Task: estimate the r2SCAN+rVV10 result for the reaction Al-O + HCl → Al-Cl + H-O of one molecule with one Al-O bond in non-crystalline Al2O3 (one bond chosen for a low-lying TS, d(Al–O) = 1.77 Å, ∠Al–O–Al = 91° and 138° from this bond, 4 O on the attacked Al, 3 Al on the leaving O) (remark: not checked against measurements; a learned potential made the glass; other bonds change too; the search is unsure in glasses with a metal).
Answer: energy of the molecule beside the bond before it reacts (relative to the free gas and the empty glass) 0.45 eV

Q: What does r2SCAN on r2SCAN+rVV10 geometries give for the reaction Si-O + NH3 → Si-NH2 + H-O of one molecule with one Si-O bond in amorphous organosilicate dielectric (SiCOH) averaging 0.67 methyl groups per silicon atom (simulated as Si27C18O45H54) (attack on Si bonded to 4 O, cleaving one typical 1.61 Å bond to O that bridges 2 Si at 139°) (remark: not checked against measurements; the glass is a bond-switching model)?
A: The energy of the molecule beside the bond before it reacts (relative to the free gas and the empty glass) is 0.00 eV.